r2SCAN meta-GGA predicts that a (010)-oriented surface of ordered Cd0.75Zn0.25O (Pmn2_1) (O termination above CdZnO, from the bulk band edges) has a valence band maximum below the vacuum level of 6.06 eV.

r2SCAN+rVV10 predicts that a (001)-oriented surface of KSn2Br5 (I4/mcm) (a half-occupied layer of K termination above 2 Br, from the bulk band edges) has a valence band maximum below the vacuum level of 5.27 eV.

r2SCAN meta-GGA predicts that a (21-30)-oriented surface of ScGaO3 (P6_3cm) (Ga0.5O (out of ScGaO3) termination above a half-occupied layer of O, ScGa0.5O (out of ScGaO), a half-occupied layer of O and ScGaO3, from the bulk band edges) has a valence band maximum below the vacuum level of 6.64 eV.

HSE06 hybrid DFT gives a (010)-oriented surface of Ba3Si2B6O16 (P-1) (Ba termination above O, from the bulk band edges) a valence band maximum below the vacuum level of 6.03 eV.

HSE06 hybrid DFT gives a (001)-oriented surface of Bi3PS3 (P2_1/m) (S termination above Bi2P, from the bulk band edges) a valence band maximum below the vacuum level of 4.68 eV.

r2SCAN meta-GGA predicts that the (11-20) surface of BaSn3O4 (P-62c) (ending in BaO over Sn, from the bulk band edges) has a valence band maximum below the vacuum level of 4.00 eV.

r2SCAN meta-GGA predicts that the (110) surface of V2O5 (Fdd2) (ending in O over O and V, from the bulk band edges) has a valence band maximum below the vacuum level of 8.98 eV.

HSE06 hybrid DFT predicts that a (100)-oriented surface of Tl2PbGeS4 (P2_1/c) (Tl termination above S, from the bulk band edges) has a valence band maximum below the vacuum level of 5.38 eV.

r2SCAN meta-GGA gives a (001)-oriented surface of La5CuTi2O7S5 (Pnma) (S termination above a half-occupied layer of La, LaS and O, from the bulk band edges) a valence band maximum below the vacuum level of 4.91 eV.

HSE06 hybrid DFT predicts that the (101) surface of Cu3Mo2O9 (Pnma) (ending in 2 O (out of 3 O) over Cu, 2 O (out of 3 O), Mo (out of MoO), O (out of MoO), O (out of 3 O), Mo, O (out of 3 O) and O, from the bulk band edges) has a valence band maximum below the vacuum level of 8.38 eV.

r2SCAN+rVV10 gives a (001)-oriented surface of PbVO3Cl (Pnma) (O termination above PbO2, from the bulk band edges) a valence band maximum below the vacuum level of 7.70 eV.

r2SCAN+rVV10 predicts that a (10-1)-oriented surface of BaP2 (P2_1/c) (Ba termination above Ba and P, from the bulk band edges) has a valence band maximum below the vacuum level of 3.12 eV.

r2SCAN meta-GGA predicts that a (100)-oriented surface of Be2PN3 (Cmc2_1) (Be termination above N, from the bulk band edges) has a valence band maximum below the vacuum level of 6.66 eV.

HSE06 hybrid DFT gives a (110)-oriented surface of ordered SrTe0.2Se0.8 (I4/m) (a half-occupied layer of SrTe termination above SrSe, from the bulk band edges) a valence band maximum below the vacuum level of 5.28 eV.

HSE06 hybrid DFT gives a (100)-oriented surface of Mg2Te3O8 (C2/c) (O termination above Te, from the bulk band edges) a valence band maximum below the vacuum level of 6.70 eV.

r2SCAN meta-GGA predicts that a (11-20)-oriented surface of MgNH (P6/m) (2 H termination above MgNH, from the bulk band edges) has a valence band maximum below the vacuum level of 4.91 eV.